[PBEsol (partly with r2SCAN force constants) + T-matrix and Boltzmann transport] ZnTe, Al atom occupying a Zn lattice site, 1E20 defects/cc, defect charge +1, free-carrier scattering off (remark: the same calculation in r2SCAN missed its lab check on dopants that give free carriers; the defect's scattering is probably a little low): drop in κ_lat at T = 300 K = 9.5 %, additional thermal resistivity at 300 K = 4.9 m K/kW